Calculated properties

ordered PbZr0.5Ti0.5O3 (Cm), point defect Y_{Zr}, 1 in 4 by GAM (remark: doubtful: it includes the strain energy of another functional's geometry) -> substitution energy 1.98 eV